PrAcO2Te [P4/nmm, No. 129] (temperature: 300) was studied in GGA-PBEsol, where its κL in the highest-conductivity direction (BTE, PBEsol, 300 K) equals 8.74 W/m-K, its PBEsol-BTE mean phonon thermal conductivity at 300 K neglecting phonon-isotope scattering equals 6.67 W/m-K, its relative contribution of four-phonon processes to the scattering of heat-carrying modes at 300 K, from the Boltzmann transport equation with the PBEsol functional equals 13 % and its mean free path at which the normalised cumulative κph reaches 0.5 at 300 K in PBEsol BTE calculations equals 21.4 nm.
barium thioaluminate [I422, No. 97] (temperature: 300) was studied in GGA-PBEsol, where its κL in the highest-conductivity direction (BTE, PBEsol, 300 K) equals 8.26 W/m-K, its PBEsol-BTE mean phonon thermal conductivity at 300 K neglecting phonon-isotope scattering equals 4.13 W/m-K, its relative contribution of four-phonon processes to the scattering of heat-carrying modes at 300 K, from the Boltzmann transport equation with the PBEsol functional equals 9 % and its mean free path at which the normalised cumulative κph reaches 0.5 at 300 K in PBEsol BTE calculations equals 14.0 nm.
β-vanadyl phosphate (temperature: 300) was studied in GGA-PBEsol, where its κL in the highest-conductivity direction (BTE, PBEsol, 300 K) equals 8.57 W/m-K, its PBEsol-BTE mean phonon thermal conductivity at 300 K neglecting phonon-isotope scattering equals 4.78 W/m-K, its relative contribution of four-phonon processes to the scattering of heat-carrying modes at 300 K, from the Boltzmann transport equation with the PBEsol functional equals 11 % and its mean free path at which the normalised cumulative κph reaches 0.5 at 300 K in PBEsol BTE calculations equals 15.2 nm.
Within GGA-PBEsol, thorium nitride chloride [P4/nmm, No. 129] (temperature: 300) is found to have a κL in the highest-conductivity direction (BTE, PBEsol, 300 K) of 10.79 W/m-K, a phonon thermal conductivity κph in the direction where it is lowest, from the Boltzmann equation with the PBEsol functional at 300 K of 1.99 W/m-K, a max/min anisotropy ratio of κ_lat at 300 K from Boltzmann transport calculations using the PBEsol functional of 5.43, a PBEsol-BTE mean phonon thermal conductivity at 300 K neglecting phonon-isotope scattering of 7.92 W/m-K, a PBEsol-BTE average phonon linewidth normalized by frequency at 300 K of 1.7 % and an interband tunnelling share of κ_lat at 300 K (Boltzmann equation, PBEsol functional) of 2 %.
Within GGA-PBEsol, La2CeO4Se [P4/mmm] (temperature: 300) is found to have a κL in the highest-conductivity direction (BTE, PBEsol, 300 K) of 8.94 W/m-K, a lowest directional lattice thermal conductivity at 300 K (PBEsol) of 3.16 W/m-K, a PBEsol lattice thermal conductivity anisotropy κ_max/κ_min at 300 K of 2.8, a PBEsol-BTE mean phonon thermal conductivity at 300 K neglecting phonon-isotope scattering of 7.11 W/m-K, a PBEsol-BTE average phonon linewidth normalized by frequency at 300 K of 2.1 % and a mean free path at which the normalised cumulative κph reaches 0.5 at 300 K in PBEsol BTE calculations of 19.7 nm.
Within GGA-PBEsol, marcasite-type OsP2 [Pnnm] (temperature: 300) is found to have a κL in the highest-conductivity direction (BTE, PBEsol, 300 K) of 46.69 W/m-K, a lowest directional lattice thermal conductivity at 300 K (PBEsol) of 41.88 W/m-K, a PBEsol lattice thermal conductivity anisotropy κ_max/κ_min at 300 K of 1.1, a PBEsol-BTE mean phonon thermal conductivity at 300 K neglecting phonon-isotope scattering of 44.82 W/m-K, a PBEsol-BTE average phonon linewidth normalized by frequency at 300 K of 0.5 % and a mean free path at which the normalised cumulative κph reaches 0.5 at 300 K in PBEsol BTE calculations of 180.7 nm.
PdAu2O4 [Cmmm, No. 65] (temperature: 300) was studied in GGA-PBEsol, where its κL in the highest-conductivity direction (BTE, PBEsol, 300 K) equals 96.95 W/m-K, its lowest directional lattice thermal conductivity at 300 K (PBEsol) equals 10.01 W/m-K, its PBEsol lattice thermal conductivity anisotropy κ_max/κ_min at 300 K equals 9.7, its PBEsol-BTE mean phonon thermal conductivity at 300 K neglecting phonon-isotope scattering equals 44.77 W/m-K, its PBEsol-BTE average phonon linewidth normalized by frequency at 300 K equals 0.7 % and its interband tunnelling share of κ_lat at 300 K (Boltzmann equation, PBEsol functional) equals 0.0 %.
Within GGA-PBEsol, thorium nitride fluoride [R-3m, No. 166] (temperature: 300) is found to have a κL in the highest-conductivity direction (BTE, PBEsol, 300 K) of 10.71 W/m-K, a lowest directional lattice thermal conductivity at 300 K (PBEsol) of 4.71 W/m-K, a PBEsol lattice thermal conductivity anisotropy κ_max/κ_min at 300 K of 2.3, a PBEsol-BTE mean phonon thermal conductivity at 300 K neglecting phonon-isotope scattering of 8.71 W/m-K, a PBEsol-BTE average phonon linewidth normalized by frequency at 300 K of 1.6 % and a mean free path at which the normalised cumulative κph reaches 0.5 at 300 K in PBEsol BTE calculations of 46.7 nm.
Within GGA-PBEsol, BaSrBe4N4 [P4/m, No. 83] (temperature: 300) is found to have a κL in the highest-conductivity direction (BTE, PBEsol, 300 K) of 9.77 W/m-K, a lowest directional lattice thermal conductivity at 300 K (PBEsol) of 2.31 W/m-K, a PBEsol lattice thermal conductivity anisotropy κ_max/κ_min at 300 K of 4.2, a PBEsol-BTE mean phonon thermal conductivity at 300 K neglecting phonon-isotope scattering of 7.31 W/m-K, a PBEsol-BTE average phonon linewidth normalized by frequency at 300 K of 3.3 % and a mean free path at which the normalised cumulative κph reaches 0.5 at 300 K in PBEsol BTE calculations of 7.8 nm.
Within GGA-PBEsol, lithium metatitanate [Imm2, No. 44] (temperature: 300) is found to have a κL in the highest-conductivity direction (BTE, PBEsol, 300 K) of 13.15 W/m-K, a PBEsol-BTE mean phonon thermal conductivity at 300 K neglecting phonon-isotope scattering of 9.44 W/m-K, a relative contribution of four-phonon processes to the scattering of heat-carrying modes at 300 K, from the Boltzmann transport equation with the PBEsol functional of 13 % and a mean free path at which the normalised cumulative κph reaches 0.5 at 300 K in PBEsol BTE calculations of 19.0 nm.
Within GGA-PBEsol, La4O5S [P-3m1, No. 164] (temperature: 300) is found to have a κL in the highest-conductivity direction (BTE, PBEsol, 300 K) of 3.22 W/m-K, a phonon thermal conductivity κph in the direction where it is lowest, from the Boltzmann equation with the PBEsol functional at 300 K of 2.40 W/m-K, a max/min anisotropy ratio of κ_lat at 300 K from Boltzmann transport calculations using the PBEsol functional of 1.34, a PBEsol-BTE mean phonon thermal conductivity at 300 K neglecting phonon-isotope scattering of 2.95 W/m-K, a PBEsol average phonon linewidth normalized by frequency at 300 K of 3.5 % and an interband tunnelling share of κ_lat at 300 K (Boltzmann equation, PBEsol functional) of 9 %.
rutile-type ZrO2 [P42/mnm] (temperature: 300) was studied in GGA-PBEsol, where its κL in the highest-conductivity direction (BTE, PBEsol, 300 K) equals 21.58 W/m-K, its lowest directional lattice thermal conductivity at 300 K (PBEsol) equals 14.70 W/m-K, its max/min anisotropy ratio of κ_lat at 300 K from Boltzmann transport calculations using the PBEsol functional equals 1.47, its PBEsol-BTE mean phonon thermal conductivity at 300 K neglecting phonon-isotope scattering equals 17.21 W/m-K, its PBEsol-BTE average phonon linewidth normalized by frequency at 300 K equals 2.2 % and its mean free path at which the normalised cumulative κph reaches 0.5 at 300 K in PBEsol BTE calculations equals 29.3 nm.